{"formula": "Zn6AgPd2", "sg": "P-62m, no. 189", "xc": "SevenNet-0 (machine-learned potential)", "formation energy [eV/atom]": -0.29}
{"formula": "Cu2LaSb2S2O4", "sg": "I4/mmm, no. 139", "xc": "rVV10", "N(E) within ~0.4 eV of EF [states/eV per atom]": 0.409}
{"formula": "ordered Mg7In0.5Ga0.5", "sg": "P4/mmm, no. 123", "case": "lead substituting for gallium, 1/4 substitution", "xc": "PET-OMAD-S (machine-learned potential)", "substitution energy [eV]": -0.06}
{"formula": "Mn2Co5", "sg": "C2/m", "xc": "GGA-PBEsol", "unit-cell parameter a [Å]": 4.234, "unit cell dimension b [Å]": 2.446, "c lattice constant [Å]": 14.06, "crystallographic density Dx [g/cm3]": 9.276, "average nearest-neighbor distance [Å]": 2.431, "mean nearest-neighbour (NN) distance of manganese for a coordination number of 12 [Å]": 2.438}
{"formula": "RhZr2Mg", "sg": "P4mm, no. 99", "xc": "GGA-PBEsol", "N(E) within ~0.2 eV of EF [states/eV per atom]": 0.475, "mean Fermi velocity ⟨vF⟩ [10⁵ m/s]": 3.923, "Hill-averaged shear modulus GH [GPa]": 53.71, "modulus of elasticity (Hill average) [GPa]": 136.5, "elastic constant C11 [GPa]": 176.5, "elastic constant C12 [GPa]": 72.08}
{"formula": "K2N2O5", "sg": "P1", "case": "F substituting for O (site 2 of 5), 1 in 20", "xc": "r²SCAN", "computed largest gap near EF [eV]": 1.632, "computed HOMO-LUMO energy gap ΔEHL [eV]": 1.632}
{"formula": "gamma-Ni31Si12", "case": "neutral vacant nickel site (site 8 of 8), 43-atom supercell, Si-rich conditions", "xc": "GGA-PBEsol", "energy of formation [eV]": 0.32}
{"formula": "Sr3PSb", "sg": "Pmmn, no. 59", "xc": "HSE", "computed energy band gap [eV]": 1.39}